Calculated properties

Formula; Space group; Case; experiment; Method; Remark; E_surf [J/m2]
yttrium germanide YGe3; Cmcm; (100) face, 8.0 Å slab; -; r2SCAN; -; 1.17
In6N3PAs2(10-10) slab; P31m; 11.5 Å slab; -; r2SCAN+D4; -; 0.30
Sr2Ca2SbBiO(100) slab; I4mm; 11.9 Å slab; -; r2SCAN; -; 0.98
Mn-Fe-Co compound Mn2Fe5Co; R3m; (11-20) face, 3.6 Å slab; -; MEAM (force field); -; 2.13
Ca-Mg-Pd compound Ca2MgPd2; Immm; (100) face, 6.5 Å slab; -; mBEEF; doubtful: it includes the strain energy of another functional's geometry; 0.93
Ti-Mo-Al compound TiMoAl2; Imm2; (010) face, 12.6 Å slab; -; HSEsol; doubtful: it includes the strain energy of another functional's geometry; 2.13
Hf-Mo-Ru compound Hf3MoRu2; P4/mmm; (110) face, 11.4 Å slab; -; MACE-MPA-0 (machine-learned potential); -; 2.14
Zr-Sn compound Zr2Sn; Pnma; (100) face, 11.8 Å slab; -; WC; doubtful: it includes the strain energy of another functional's geometry; 1.75
Au-Ag-In compound AuAg4In; Cmmm; (010) face, 12.5 Å slab; -; SevenNet-0 (machine-learned potential); -; 1.06
FeCoAl2; Fm-3m; (110) surface, 4.0 Å film; -; SevenNet-0 (machine-learned potential); -; 2.07
indium bismuth telluride InBiTe2; R3m; (11-20) face, 8.8 Å slab; -; r2SCAN+SOC; doubtful: it includes the strain energy of another functional's geometry; 0.23
Pb2Sn4S3Se3; P-3m1; (10-10) surface, 10.8 Å film; -; r2SCAN+rVV10; -; 0.42
Mg-Ta-Rh compound MgTaRh2; I4/mmm; (100) face, 8.4 Å slab; -; HSE06; doubtful: it includes the strain energy of another functional's geometry; 2.14
calcium copper oxide CaCuO2; Cmcm; (001) face, 7.7 Å slab; -; r2SCAN+D3(BJ)-ATM; doubtful: it includes the strain energy of another functional's geometry; 1.21
Hf-Ir compound HfIr8; I4/mmm; (100) face, 8.2 Å slab; -; SevenNet-l3i5 (machine-learned potential); -; 2.35
lanthanum palladium nickel antimonide LaPdNiSb2; P4/nmm; (100) face, 6.8 Å slab; -; r2SCAN+rVV10; -; 1.11
Hf3Ti3Ge2Si(10-10) slab; P-62m; 6.0 Å slab; -; r2SCAN+SOC; -; 2.37
MnFe4; Fmmm; (001) surface, 9.9 Å film; -; PBEsol; -; 2.90
CaCo2SiP(100) slab; I4mm; 3.8 Å slab; -; r2SCAN; -; 1.76
titanium tantalum silicide Ti2TaSi6; C222; (001) face, 19.6 Å slab; -; LDA; doubtful: it includes the strain energy of another functional's geometry; 2.30
InGa4P2Sb3(11-20) slab; R3m; 8.4 Å slab; -; LDA; doubtful: it includes the strain energy of another functional's geometry; 0.63
Ti-W-Co compound Ti5WCo4; P4/mmm; (110) face, 8.5 Å slab; -; r2SCAN; -; 2.16
anatase TiO2; I41/amd; (101) surface, 3.5 Å film; TiO2 (anatase, I41/amd): mean surface energy = 0.7 J/m²; r2SCAN; -; 0.55
Mn-Fe-Al compound MnFeAl2; I-4m2; (100) face, 3.6 Å slab; -; MACE-MPA-0 (machine-learned potential); -; 1.70
Ti-Nb-Ga compound Ti4NbGa3; I4/mmm; (100) face, 4.4 Å slab; -; PET-OMAD-S (machine-learned potential); -; 1.69
Ge4S2SeTe(11-20) slab; R3m; 5.9 Å slab; -; HSEsol; doubtful: it includes the strain energy of another functional's geometry; 0.36
La-Y-Ag compound LaY4Ag; P4/mmm; (101) face, 10.4 Å slab; -; HISS+SOC; doubtful: it includes the strain energy of another functional's geometry; 1.05
In2Ga3P4As; Cm; (010) surface, 4.0 Å film; -; PET-OMat-S (machine-learned potential); -; 0.47
yttrium gallium telluride Y6GaTe5; C2/m; (010) face, 19.2 Å slab; -; PBEsol; -; 0.75
Sc-Au-Ga compound Sc3Au2Ga4; C2/m; (001) face, 7.3 Å slab; -; HSE12s; doubtful: it includes the strain energy of another functional's geometry; 1.17
palladium tin telluride Pd6SnTe2; I4mm; (100) face, 4.0 Å slab; -; HSE06; doubtful: it includes the strain energy of another functional's geometry; 0.88
Ba2HgPSb(010) slab; P21/m; 11.7 Å slab; -; HSE06; -; 0.64